We ran transition-state theory on optB88-vdW//r2SCAN+rVV10 on HfCl4 adsorbed on a full inhibitor layer of ethanol (bound by EtOH → C2H5O* + ½ H2; 6.7 per nm²), less one molecule per cell, on TiN(100) (clean surface) (at a gas pressure of 10 Pa, in a 1.78 nm² simulation cell) (remark: not checked against measurements; it binds more strongly between the inhibitors; with estimated vibrations) and found that its log10 of the equilibrium site occupancy (fraction of sites) by the intact molecule at 250 °C, neglecting reactions is -6.9.
When W(CO)6 adsorbed on a full inhibitor layer of (dimethylamino)trimethylsilane (bound by SiMe3(NMe2) + H* → SiC3H9* + C2H7N; 2.7 per nm²) on OH-terminated amorphous Al2O3 (7.2 OH nm⁻²) (at a gas pressure of 10 Pa, in a 1.11 nm² simulation cell) is calculated with transition-state theory on optB88-vdW//r2SCAN+rVV10 (remark: not checked against measurements; one patch of a glass that a learned potential made; the slab has a lower form; with estimated vibrations), the log10 of the equilibrium site occupancy (fraction of sites) by the intact molecule at 250 °C, neglecting reactions is -5.5.
We ran transition-state theory on rev-vdW-DF2//r2SCAN+rVV10 on Mo(CO)6 adsorbed on a full inhibitor layer of benzenethiol (bound by PhSH + NH2* → C6H5S* + NH3; 3.4 per nm²), less one molecule per cell, on amorphous Si3N4 with 4.3 NH2 and 4.3 NH per nm² (1.16 nm² cell, gas at 10 Pa) (remark: not checked against measurements; one patch of a glass that a learned potential made; the slab has a lower form; with estimated vibrations) and found that its log10 of the equilibrium site occupancy (fraction of sites) by the intact molecule at 250 °C, neglecting reactions is -9.5.
When (ethylcyclopentadienyl)(pyrrolyl)ruthenium adsorbed on a full inhibitor layer of bis(dimethylamino)dimethylsilane (bound by SiMe2(NMe2)2 + H* → SiC4H12N* + C2H7N; 2.1 per nm²), less one molecule per cell, on OH-terminated amorphous SiO2 (4.1 OH nm⁻²) (at a gas pressure of 10 Pa, in a 1.45 nm² simulation cell) is calculated with transition-state theory on ωB97M-V//r2SCAN+rVV10 (remark: not checked against measurements; one patch of a glass that a learned potential made; the reference layer relaxed to a lower form; the slab has a lower form; with estimated vibrations), the log10 of the equilibrium site occupancy (fraction of sites) by the intact molecule at 250 °C, neglecting reactions is -4.4.
When H2 adsorbed on a full inhibitor layer of 3-hexyne (bound by hexyne → C6H9* + ½ H2; 3.2 per nm²) on bare Ru(0001) (1.57 nm² cell, gas at 10 Pa) is calculated with transition-state theory on r2SCAN+rVV10 (remark: this method missed its lab check on layers' densities and losses), the log10 of the equilibrium site occupancy (fraction of sites) by the intact molecule at 250 °C, neglecting reactions is -6.8.
We ran transition-state theory on HSE06-D3(BJ)//r2SCAN+rVV10 on (cyclopentadienyl)tris(dimethylamido)hafnium adsorbed on a full inhibitor layer of aniline (bound by aniline + OH* → C6H6N* + H2O; 4.2 per nm²) on OH-terminated amorphous HfO2 (6.7 OH nm⁻²) (at a gas pressure of 10 Pa, in a 1.19 nm² simulation cell) (remark: not checked against measurements; one patch of a glass that a learned potential made; with estimated vibrations) and found that its log10 of the equilibrium site occupancy (fraction of sites) by the intact molecule at 250 °C, neglecting reactions is -8.5.
We ran transition-state theory on r2SCAN+rVV10 on bis(ethylbenzene)molybdenum adsorbed on a full inhibitor layer of 3-hexyne (bound by hexyne → C6H9* + ½ H2; 3.4 per nm²) on bare W(110) slab (at a gas pressure of 10 Pa, in a 1.48 nm² simulation cell) (remark: not checked against measurements; a structure isn't fully relaxed; with estimated vibrations) and found that its log10 of the equilibrium site occupancy (fraction of sites) by the intact molecule at 250 °C, neglecting reactions is -7.2.
When MoCl5 adsorbed on a full inhibitor layer of butylphosphonic acid (bound by BuPO3H2 + OH* → PC4H10O3* + H2O; 1.4 per nm²), less one molecule per cell, on amorphous WO3 slab with a surface OH density of 4.1 per nm², modeling the native oxide on tungsten (at a gas pressure of 10 Pa, in a 1.46 nm² simulation cell) is calculated with transition-state theory on r2SCAN+rVV10 (remark: not checked against measurements; one patch of a glass that a learned potential made; with estimated vibrations), the log10 of the equilibrium site occupancy (fraction of sites) by the intact molecule at 400 °C, neglecting reactions is -6.3.
When dicarbonyl(methylcyclopentadienyl)(nitrosyl)molybdenum adsorbed on a full inhibitor layer of acetylacetone (enol) (bound by Hacac → C5H7O2* + ½ H2; 3.3 per nm²) on bare Mo(110) slab (at a gas pressure of 10 Pa, in a 1.54 nm² simulation cell) is calculated with transition-state theory on rev-vdW-DF2//r2SCAN+rVV10 (remark: not checked against measurements; with estimated vibrations), the log10 of the equilibrium site occupancy (fraction of sites) by the intact molecule at 250 °C, neglecting reactions is -9.6.
We ran transition-state theory on optB88-vdW//r2SCAN+rVV10 on (cyclopentadienyl)tris(dimethylamido)hafnium adsorbed on a full inhibitor layer of acetylacetone (enol) (bound by Hacac → C5H7O2* + ½ H2; 2.7 per nm²) on bare Cu(111) slab (at a gas pressure of 10 Pa, in a 1.48 nm² simulation cell) (remark: not checked against measurements; the inhibitors move aside, over an unknown barrier; with estimated vibrations) and found that its log10 of the equilibrium site occupancy (fraction of sites) by the intact molecule at 250 °C, neglecting reactions is -6.3.
We ran transition-state theory on HSE06-D3(BJ)//r2SCAN+rVV10 on tetrakis(dimethylamido)hafnium adsorbed on a full inhibitor layer of ethanol (bound by EtOH + OH* → C2H5O* + H2O; 4.5 per nm²) on hydroxylated m-ZrO2(-111), bridging OH coverage 4.5 nm⁻² (at a gas pressure of 10 Pa, in a 1.33 nm² simulation cell) (remark: not checked against measurements; with estimated vibrations) and found that its log10 of the equilibrium site occupancy (fraction of sites) by the intact molecule at 250 °C, neglecting reactions is -9.1.
We ran transition-state theory on optB88-vdW//r2SCAN+rVV10 on bis(ethylcyclopentadienyl)ruthenium adsorbed on a full inhibitor layer of acetylacetone (enol) (bound by Hacac → C5H7O2* + ½ H2; 2.7 per nm²), less one molecule per cell, on bare Co(0001) slab (at a gas pressure of 10 Pa, in a 1.47 nm² simulation cell) (remark: not checked against measurements; with estimated vibrations) and found that its log10 of the equilibrium site occupancy (fraction of sites) by the intact molecule at 250 °C, neglecting reactions is -4.1.